crystal	symmetry	theory	result
La2 O5 Se2 Ta2	I4/mmm, No. 139	r²SCAN	bulk modulus B 104 GPa
Br2 Cu2 O4 Sr3	I4/mmm, No. 139	r2SCAN+rVV10	effective mass of electrons 0.96 m_0
orthorhombic ZnSnN2	Pna21	r²SCAN	conduction-band density-of-states effective mass 0.076 m_0; conduction band effective density of states Nc at 300 K 5.2e+17 cm^-3; energy separation to the next conduction band 2.64 eV; mh* 1.4 m_0; m*_DOS,h 1.6 m_0; valence band effective density of states Nv at 300 K 5.3e+19 cm^-3
Ag1 N1 Sr4	P21/c, No. 14	r²SCAN	mean atomic volume 36.2 Å³ per atom
Au1 Cu1 Ge2 Y1	I-4m2, No. 119	r²SCAN	n(Y 4d) per atom summed over filled states 2.1; Y 4d-band center vs. EF (occupied states) -2.87 eV; n(Cu 3d) per atom summed over filled states 9.7; Cu 3d-band center vs. EF (occupied states) -3.37 eV; n(Au 5d) per atom summed over filled states 9.6; Au 5d-band center vs. EF (occupied states) -5.82 eV
Ag1 Li2 O7 P2	C2/c, No. 15	r2SCAN shifted to the HSE06 gap	refractive index nb at 589 nm 1.76; refractive index at 589 nm for light polarized almost perpendicular to the bc plane 1.79; n at 589 nm along the indicatrix axis 7° from the crystallographic c axis 1.89
Al1 Ca1 Ir1 Si2	I-4m2, No. 119	r²SCAN	Im ε_inter at ħω = 3 eV 13; Im ε_inter at ħω = 5 eV 9.2
C19H30I2N5Rh	P1, No. 1	HSE	calculated Eg 4.38 eV
Ga1 I1 Y1	P-3m1, No. 164	r2SCAN+rVV10	D(EF) 0.21 per eV per atom
LiThF5	I41/a	r²SCAN	elastic constant C16 -3.3 GPa
Ir1 Pt8 V2	C2/m, No. 12	r²SCAN	calculated Eg 0.00 eV
C4 Hf2 Nb1 Sc1	P2/m, No. 10	r²SCAN	shear elastic modulus 185 GPa; Young's modulus (Y) 441 GPa; Poisson's coefficient ν 0.20; ρ_calc 9.31 g cm⁻³; bulk modulus under hydrostatic loading 241 GPa; universal elastic anisotropy index 0.02
F6 Ra1 W1	C2/m, No. 12	r2SCAN+U	average Ra Bader charge 1.82 e; average W Bader charge 2.74 e; average F Bader charge -0.76 e
In1 Pt1 Sc1	Pnma, No. 62	r²SCAN	real part of the relative permittivity at 633 nm 0.14; absorptive part ε2 of the complex permittivity for 633 nm light 18
Ba5 In1 Zn5	P-6m2, No. 187	r²SCAN	formation energy per atom -0.28 eV atom⁻¹
Ba6 F1 N1 Sn2	Fm-3m, No. 225	HSE	calculated band gap in the presence of spin-orbit coupling 0.00 eV
Br7 S1 Sb3	Cm, No. 8	r2SCAN+rVV10	distance between the nearest antimony and sulfur atoms 2.54 Å; distance between the nearest antimony and bromine atoms 2.59 Å
Sr2Pt3Zn5	Ibam	r²SCAN	spectral width of the indefinite-permittivity range 0.00 eV; mean imaginary part of the interband dielectric function from 800 to 2500 nm 41
Ni1 O6 Pt2 Zn1	Cmmm, No. 65	r2SCAN + SOC	magnitude of the valence-band spin splitting 0.00 meV; spin-splitting parameter α of the valence band 0.00 eV Å; conduction band spin-splitting energy 0.00 meV; CB spin-splitting coefficient α 0.00 eV Å
Ac1 Hf1 Np1 O6	P-31c, No. 163	r2SCAN+U	abs(m_spin) on Np (SOC) 1.71 μB; net spin moment μS from a spin-orbit calculation 1.89 μB per formula unit
F2 S1 Se1 Tl6	P1, No. 1	r2SCAN+rVV10	distance between the nearest thallium and fluorine atoms 2.54 Å; distance between the nearest thallium and sulfur atoms 2.87 Å; distance between the nearest thallium and selenium atoms 2.97 Å
C1 Ga1 Nb1 V1	P-6m2, No. 187	r²SCAN	n(Nb 4d) per atom summed over filled states 4.1; Nb 4d-band center vs. EF (occupied states) -3.23 eV; n(V 3d) per atom summed over filled states 3.8; V 3d-band center vs. EF (occupied states) -2.62 eV; n(Ga 4s) per atom summed over filled states 1.1; Ga 4s-band center vs. EF (occupied states) -6.48 eV
Cu2 S5 Sr2 Zr1	C2/m, No. 12	r²SCAN	n(Cu 3d) per atom summed over filled states 9.7; normalized first moment of the occupied Cu 3d projected density of states about the VBM -2.29 eV; n(Zr 4d) per atom summed over filled states 2.7; n(S 3p) per atom summed over filled states 5.1; normalized first moment of the occupied S 3p projected density of states about the VBM -3.47 eV
AlOCl	Pmmn	r2SCAN+rVV10	m*_DOS,h 4.6 m_0; valence band effective density of states Nv at 300 K 2.5e+20 cm^-3; energy separation between the two highest valence bands 0.00 eV
Ca3 Fe1 Li1 O6	R-3c, No. 167	r2SCAN+U	energy above the ground-state hull 0.0 meV/atom; ρ_calc 3.73 g cm⁻³
Al2 N1 O1 Y6	Fm-3m, No. 225	r²SCAN	average Y Bader charge 1.39 e; average Al Bader charge -2.30 e; average O Bader charge -1.59 e; average N Bader charge -2.12 e
Ce4ZrO10	R-3m	r²SCAN	effective mass of electrons 17.00 m_0
As1 La6 Pt2 Se3	C2/m, No. 12	r2SCAN+rVV10	n(La 5d) per atom summed over filled states 2.0; La 5d-band center vs. EF (occupied states) -2.92 eV; n(La 4f) per atom summed over filled states 0.2; La 4f-band center vs. EF (occupied states) -2.64 eV; n(Pt 5d) per atom summed over filled states 8.9; Pt 5d-band center vs. EF (occupied states) -3.75 eV
Ag7Au2In2Sn	Imm2	r²SCAN	product of resistivity and electron mean free path along the least favourable axis 22.8 ×10⁻¹⁶ Ω m²
C6H6AgNO2	P21/c, No. 14	r2SCAN+rVV10	effective mass of electrons 8.10 m_0
Cr2 Cs2 Se6 U1	C2/m, No. 12	r2SCAN+rVV10	conduction-band density-of-states effective mass 2.8 m_0; conduction band effective density of states Nc at 300 K 1.2e+20 cm^-3; energy distance to the next-lowest conduction band with the same spin orientation 0.17 eV; mh* 6.0 m_0; m*_DOS,h 5.2 m_0; valence band effective density of states Nv at 300 K 3e+20 cm^-3
Al1 As4 Ga2 Zn1	I-42m, No. 121	r²SCAN	electric field gradient Vzz at As 5.28 ×10²¹ V/m²; η of the EFG at As 0.96; magnitude of the As quadrupole coupling constant 39.7 MHz; As NQR frequency ν_NQR (highest line) 22.7 MHz